Computed values

r2SCAN on r2SCAN+rVV10 geometries predicts that a free-standing (100) film of 6 cation layers cut from polar orthorhombic (Pca21) HfO2 (polar axis c, 1×2 cell, bare, doped with 2 Lu for Hf and 1 O vacancy per 51 Å² cell, dopants in the outermost cation layer) (remark: the same calculation in r2SCAN+rVV10 missed its lab check; the doped film is only metastable; the doped film is only metastable with the dopants in the middle; includes a rearrangement of a face with the dopants in the middle) has a segregation energy from the film's middle (negative if favorable) of -0.405 eV per Lu. PBEsol on r2SCAN+rVV10 geometries predicts that a free-standing (001) film of 6 cation layers cut from monoclinic (P21/c) ZrO2 (2×1 cell, bare, doped with 2 Lu for Zr and 1 O vacancy per 54 Å² cell, dopants in the outermost cation layer) (remark: the same calculation in r2SCAN+rVV10 missed its lab check; the doped film is only metastable with the dopants in the middle) has a segregation energy from the film's middle (negative if favorable) of -0.369 eV per Lu.